- Mn3Rh4As (R-3m, No. 166): r2SCAN ρ_calc 9.68 g/cc, energy relative to competing phases -5 meV atom⁻¹, energy of cohesion 4.79 eV per atom, D(E_F) 0.19 per eV per atom
- AsTe (C2/m, No. 12): vdW-DF-cx ρ_calc 6.20 g/cc, energy relative to competing phases 81 meV atom⁻¹, D(E_F) 0.31 per eV per atom
- TiBeB (Cmcm, No. 63): PBE ρ_calc 3.61 g/cc, energy of cohesion 5.50 eV per atom, D(E_F) 0.53 per eV per atom
- NHCl4 (P21/m): r2SCAN+D4 ρ_calc 1.95 g/cc, energy relative to competing phases 317 meV atom⁻¹
- Rb2PdSb2 (Cmcm): r2SCAN ρ_calc 4.78 g/cc, energy relative to competing phases -44 meV atom⁻¹, energy of cohesion 2.73 eV per atom
- Sb2AsTe2 (C2/m, No. 12): r2SCAN+rVV10 ρ_calc 6.23 g/cc, energy of cohesion 2.78 eV per atom, D(E_F) 0.179 per eV per atom
- AgCl3 (P-3m1, No. 164): PBE ρ_calc 2.60 g/cc, energy relative to competing phases 44 meV atom⁻¹, energy of cohesion 1.95 eV per atom
- CaPb2TeO6 (P21/c, No. 14): r2SCAN ρ_calc 7.84 g/cc, energy of cohesion 4.43 eV per atom; vs expt.: CaPb2TeO6 (monoclinic): density 7.888 g/cm³ (X-ray density)
- Rb2HfS3 (P63/mcm, No. 193): r2SCAN+rVV10 ρ_calc 4.45 g/cc, energy relative to competing phases 54 meV atom⁻¹, energy of cohesion 4.61 eV per atom
- Cs2SiF6 (Fm-3m): r2SCAN ρ_calc 3.86 g/cc, energy relative to competing phases -87 meV atom⁻¹, energy of cohesion 4.69 eV per atom
- double perovskite La2CuRuO6: r2SCAN ρ_calc 7.20 g/cc, energy of cohesion 5.91 eV per atom, D(E_F) 0.112 per eV per atom
- Sr2EuSbO6 (Fm-3m, No. 225): r2SCAN ρ_calc 6.12 g/cc, energy relative to competing phases 68 meV atom⁻¹, energy of cohesion 5.20 eV per atom; vs expt.: Sr2EuSbO6 (tetragonal): density 6.3 g/cm³